Computed values

We ran DFT (r2SCAN) on TiIr3Al2 (#164) and found that its solar absorptance of a flat surface is 52 %, its daylight transmittance at a film thickness of 10 nm is 28 %, its plasmonic FOM (−Re ε/Im ε) at 633 nm is 0.00, its R at 633 nm is 44 % and its CIELAB a* − b* is 2.9.

We ran DFT (r2SCAN) on Sr5Ag2O8 (I4/mmm) and found that its crystallographic density D_x is 5.78 g/cm^3, its decomposition energy ΔE_d (compound minus competing phases) is -12 meV per atom and its atomization energy per atom is 4.62 eV atom⁻¹.

When Cu2Al2Te3S (#5) is calculated with PBEsol, with the gap widened to HSE06's, the electronic part of the relative permittivity after widening the bandgap to that of HSE06 is 7.8 and the static dielectric constant with the band gap corrected to the HSE06 value is 9.6.

We ran DFT (r2SCAN) on Ca4Ru6O19 (I23) (no spin) and found that its crystallographic density D_x is 4.85 g/cm^3, its atomization energy per atom is 5.11 eV atom⁻¹ and its DOS at E_F is 0.384 per eV per atom.

When the (11-20) face of Sr2ZnSbP (#187) is calculated with DFT (r2SCAN), the VBM depth below vacuum is 3.33 eV.

When the (10-10) face of potassium hexafluororuthenate(V) (#166) is calculated with DFT (r2SCAN), the specific surface energy is 0.14 J/m².

We ran DFT (r2SCAN) on the (2 1 1) face of MgHgGe2P4 (#82) and found that its specific surface energy is 0.75 J/m².

When the (1 0 3) face of defect chalcopyrite zinc gallium telluride is calculated with DFT (r2SCAN), the specific surface energy is 0.40 J/m².

We ran hybrid DFT (HSE06) on Nd(HCO2)(SO4)·H2O (#76) (remark: 4f levels left out) and found that its calculated min. direct gap is 6.46 eV and its calculated SOC-corrected band gap is 6.44 eV.

We ran r2SCAN, for the best-conducting or the mean polarisation on SrPt2B (P6222) (remark: above a zero of ε1 at 2.11 eV that is too damped to count) and found that its energy ħω_pl of the lowest plasma resonance (highest-conductivity or mean polarisation) is 7.93 eV.

When PdTl2 (I4/mcm) is calculated with Ziman's formula (on r2SCAN's electron-phonon coupling, with PBEsol's spin-orbit correction), the temperature coefficient of the phonon-limited resistivity at 300 K (r2SCAN, with any spin-orbit correction) is 0.338 % per K.

We ran DFT (r2SCAN) on α-hafnium and found that its crystallographic density D_x is 13.26 g/cm^3, its decomposition energy ΔE_d (compound minus competing phases) is 0 meV per atom, its atomization energy per atom is 6.36 eV atom⁻¹ and its DOS at E_F is 0.62 per eV per atom. Experiment gives it a density of 13.31 g/cm³ (hcp) and a cohesive energy of 6.44 eV per atom (0 K).

When the (10-10) face of BaSnSi3O9 (#188) is calculated with DFT (r2SCAN) (remark: may be polar), the specific surface energy is 1.52 J/m².

When BaAg2GeTe4 (#23) is calculated with hybrid DFT (HSE06), the calculated band-gap energy is 0.11 eV.

We ran DFT (r2SCAN) on MnRu3 (#194) and found that its magnetic moment per atom is 0.29 μ_B/atom.

When BiInS3 (#11) is calculated with r2SCAN+rVV10, the E_f is -0.59 eV atom⁻¹.

When Pb3CrO6 (#36) is calculated with hybrid DFT (HSE06), the calculated band-gap energy is 2.39 eV.

We ran r2SCAN+rVV10 on Bi4Te5S (#8) and found that its crystallographic density D_x is 7.41 g/cm^3 and its atomization energy per atom is 2.83 eV atom⁻¹.

We ran r2SCAN+rVV10 on BaSn2Bi (#123) and found that its magnetic moment per atom is 0.00 μ_B/atom.

We ran DFT (r2SCAN) on PdTe5 (#10) and found that its E_f is -0.13 eV atom⁻¹.

We ran DFT (r2SCAN) on the (1 0 0) face of Sc4NiRh (#97) and found that its specific surface energy is 1.41 J/m².

When LaNi2GeSb (#129) is calculated with r2SCAN+rVV10, harmonic, the softest optical mode frequency at the Γ point (r2SCAN, negative for an unstable mode) is 40 cm⁻¹, the max. phonon frequency at q = 0 (r2SCAN, without NAC) is 248 cm⁻¹, the lowest cell-doubling phonon frequency (r2SCAN, negative if imaginary) is 14 cm⁻¹, the most negative vibrational frequency with the r2SCAN meta-GGA (0 if all frequencies are real) is 0 cm⁻¹, the r²SCAN maximum phonon frequency ω_max is 248 cm⁻¹ and the average phonon frequency (r2SCAN) is 152 cm⁻¹.

When Hf3PSe3 (#214) is calculated with r2SCAN+rVV10, the E_f is -1.50 eV atom⁻¹.

We ran hybrid DFT (HSE06) on sulvanite Cu3VS4 (temperature: 300) and found that its largest principal value of the lattice thermal conductivity tensor at 300 K (HSE06, phonon BTE) is 7.73 W m⁻¹ K⁻¹, its isotopically pure mean κ_L at 300 K (HSE06, BTE) is 7.81 W m⁻¹ K⁻¹, its relative contribution of four-phonon processes to the scattering of heat-carrying modes at 300 K, from the Boltzmann transport equation with HSE06 is 16.2 %, its Λ_50 at 300 K (phonon BTE, HSE06) is 209.4 nm, its lattice thermal conductivity κ_a at 300 K (Boltzmann transport, HSE06 hybrid functional) is 7.73 W m⁻¹ K⁻¹ and its κ_ph,b (300 K, HSE06 BTE) is 7.73 W m⁻¹ K⁻¹.